Formula & Symmetry & Case & Theory & Remark & Result \\
\hline
TaVSe5 & Pmn21 & - & DFT-r2SCAN & doubtful: it includes the strain energy of another functional's geometry & formation energy -0.51 eV/atom \\
rhombohedral Cd2Zn3S3Se2 & R3m & (0001)-plane biaxial strain: +0.8% & SevenNet-0 (machine-learned potential) & - & energy relative to the unstrained cell 0.963 meV/atom; mean in-plane stress, positive in tension 0.802 GPa \\
rhombohedral K5CuSb2 (potassium copper antimonide) & R-3m & (0001)-plane biaxial strain: +1.2% & DFT-PBEsol & - & lattice constant a 5.961 Å; lattice constant c 27.80 Å; density 2.927 g/cm³; mean distance to the nearest neighbour 3.159 Å; shortest distance from Cu to its first shell of neighbours 2.469 Å; longest distance from Cu to its first shell of neighbours 2.469 Å \\
trigonal Ti3Mo3C4Si2 & P3m1 & - & SevenNet-l3i5 (machine-learned potential) & without LO-TO splitting & highest zone-center phonon 646 cm-1 \\